First-principles data

At the HSE06 level, Hf3ZrIr4Sb4 in P-42m shows an E_form of -0.85 eV per atom.
At the LDA level, Ti4IrRh in P4/mmm (remark: doubtful: it includes the strain energy of another functional's geometry) shows an E_form of -0.68 eV per atom.
According to PBEsol, ordered Hf0.5Zr0.25Ti0.25N in R-3m has an E_form of -1.88 eV per atom.
At the HSE06 level, Ni2AgIn2 in P3m1 (remark: doubtful: it includes the strain energy of another functional's geometry) shows an E_form of -0.09 eV per atom.
At the HSE06 level, ordered Cs0.5NaLi1.5Bi in P3m1 shows an E_form of -0.48 eV per atom.
According to r2SCAN, ordered In0.5Ga0.5AlS2Se in Cm (remark: doubtful: it includes the strain energy of another functional's geometry) has an E_form of -0.93 eV per atom.
According to GAM, Pt2NiCuAl6 in Cm (remark: doubtful: it includes the strain energy of another functional's geometry) has an E_form of -0.29 eV per atom.
At the PBEsol level, KRbCoF6 in F-43m (remark: doubtful) shows an E_form of -2.29 eV per atom.
At the SevenNet-0 (machine-learned potential) level, Ti2MoGe6 in C222 shows an E_form of -0.39 eV per atom.
At the HSE06 level, Rb2PbO3 in Pnma shows an E_form of -1.15 eV per atom.
According to MACE-MPA-0 (machine-learned potential), TiAlBrCl5 in P1 has an E_form of -1.50 eV per atom.
At the r2SCAN level, Ba2Ta15O32 in R-3 shows an E_form of -3.01 eV per atom.
At the LDA level, Mo4SeS2Te5 in Cm (remark: doubtful: it includes the strain energy of another functional's geometry) shows an E_form of -0.51 eV per atom.
According to PBEsol, Y3Zn2Ga in P4/mmm has an E_form of -0.46 eV per atom.
According to MACE-MPA-0 (machine-learned potential), Ba4C4BrCl in C2 has an E_form of -0.83 eV per atom.
According to PET-OMAD-S (machine-learned potential), V2Se in P4/nmm (remark: doubtful: it includes the strain energy of another functional's geometry) has an E_form of -0.51 eV per atom.
At the SOGGA11 level, Ni2Cu4SnSb7 in Pm (remark: doubtful: it includes the strain energy of another functional's geometry) shows an E_form of -0.05 eV per atom.
At the r2SCAN level, Ca2MgRh3 in P63/mmc shows an E_form of -0.43 eV per atom.
According to LDA, tricalcium tungstate (Ca3WO6) in R-3 (remark: doubtful: it includes the strain energy of another functional's geometry) has an E_form of -3.30 eV per atom. In experiments on Ca3WO6 (P21/c), the formation enthalpy is -2930.5 kJ/mol (298 K).
At the PBEsol level, NiSn4 in P4/nbm shows an E_form of -0.15 eV per atom.
At the PET-MAD-S 1.6 (machine-learned potential) level, Hf2CSe in P63/mmc shows an E_form of -1.33 eV per atom.
According to r2SCAN+rVV10, Ni3Cu2Al in P-3m1 has an E_form of -0.23 eV per atom.
According to r2SCAN, Sc4PdGa3 in P4/mmm has an E_form of -0.74 eV per atom.
According to TM, Ge2Bi2Se5 in Cm (remark: doubtful: it includes the strain energy of another functional's geometry) has an E_form of -0.26 eV per atom.